Calculated properties

HSE06 gives Al replacing Ga (Al(Ga)) in AgCd2GaTe4 (I-42m) (1/4 substitution) a calculated widest gap in the density of states around EF of 1.431 eV and a calculated HOMO-LUMO gap of 1.431 eV. HISS predicts that a neutral Zn-on-Ti antisite (site 2 of 2) in MnZnTi2O6 (R3) (40-atom cell) (remark: doubtful) has a calculated widest gap in the density of states around EF of 2.429 eV. LDA gives Bi replacing Ca (Bi(Ca)) in CaWO4 (I4_1/a) (12.5% Bi substitution) a calculated widest gap in the density of states around EF of 3.627 eV and a calculated HOMO-LUMO gap of 0.000 eV. HSE06 predicts that a neutral Mg vacancy (V(Mg)) in MgPb2S2Se (I4/mmm) (calculated in a cell of 30 atoms) has a calculated widest gap in the density of states around EF of 1.201 eV and a calculated HOMO-LUMO gap of 0.000 eV. B3PW91 gives a neutral Ar interstitial in Rb2TeO4 (I4/mmm) (35-atom cell) a calculated widest gap in the density of states around EF of 3.175 eV and a calculated HOMO-LUMO gap of 3.175 eV. AM05 gives AgAl3As2Se2 (P-4m2) a calculated widest gap in the density of states around EF of 1.111 eV and a calculated HOMO-LUMO gap of 1.111 eV. vdW-DF2 gives SrCu2GeSe4 (Ama2) a calculated widest gap in the density of states around EF of 0.597 eV and a calculated HOMO-LUMO gap of 0.597 eV. vdW-DF2 predicts that BaFeS2O8 (P-3) (remark: doubtful) has a calculated widest gap in the density of states around EF of 1.427 eV. revPBE0 predicts that KNaC2 (Pnma) has a calculated widest gap in the density of states around EF of 6.295 eV and a calculated HOMO-LUMO gap of 6.295 eV. HSE06 gives Hg substituting for Zn (site 1 of 3) in 6H-ZnS (P63mc) (4.17% Hg) a calculated widest gap in the density of states around EF of 3.023 eV and a calculated HOMO-LUMO gap of 3.023 eV. Measurements on undoped ZnS (6H, P63mc) find a band gap of 3.84 eV. HSE06 gives B replacing Sn (B(Sn)) in kesterite Cu2ZnSnS4 (1/4 substitution) a calculated widest gap in the density of states around EF of 1.564 eV and a calculated HOMO-LUMO gap of 0.000 eV. r2SCAN gives a neutral Na vacancy (V(Na)) in NaLi2BiBr6 (R3) (calculated in a cell of 40 atoms) a calculated widest gap in the density of states around EF of 3.702 eV and a calculated HOMO-LUMO gap of 0.000 eV. HSE06 gives Bi replacing Te (Bi(Te)) in Ca2TeF2 (I4/mmm) (1/5 substitution) a calculated widest gap in the density of states around EF of 1.576 eV and a calculated HOMO-LUMO gap of 0.000 eV. AM05 predicts that a neutral Ar interstitial (Ar(i)) in Rb2ZrBr6 (I4/m) (calculated in a cell of 36 atoms) has a calculated widest gap in the density of states around EF of 2.698 eV and a calculated HOMO-LUMO gap of 2.698 eV. HSE06 gives Se replacing Br (Se(Br)) in InSb2O4Br (P4/mmm) (1/4 substitution) a calculated widest gap in the density of states around EF of 0.824 eV, a calculated HOMO-LUMO gap of 0.000 eV, a total spin moment ms of the cell of 1 Bohr magnetons and a maximum atom-resolved spin moment of 0.399 Bohr magnetons. DD-r2SCANH gives GeSi5N8 (I-4) a calculated widest gap in the density of states around EF of 6.080 eV and a calculated HOMO-LUMO gap of 6.080 eV.